## TlMg<sub>2</sub>Ba (Fm-3m, #225), Hg<sub>Tl</sub> defect, 1 out of 8
r2SCAN+D4 results
density of states N(E) averaged over approximately E<sub>F</sub> ± 0.4 eV: 0.372 states/eV per atom

## theta-TaN (P-6m2)
DFT (PBE) results
density of states N(E) averaged over approximately E<sub>F</sub> ± 0.4 eV: 0.056 states/eV per atom

## nickel oxide (Fm-3m, #225), Al<sub>Ni</sub> defect, with 25% aluminum
DFT (PBE) results
remark: not the ground state
density of states N(E) averaged over approximately E<sub>F</sub> ± 0.4 eV: 0.429 states/eV per atom
DOS spin polarization near E<sub>F</sub>: -69.62 %

## CaF2-type cobalt disilicide, neutral V<sub>Co</sub> defect, 24 atoms/cell
DFT (r2SCAN) results
density of states N(E) averaged over approximately E<sub>F</sub> ± 0.4 eV: 0.319 states/eV per atom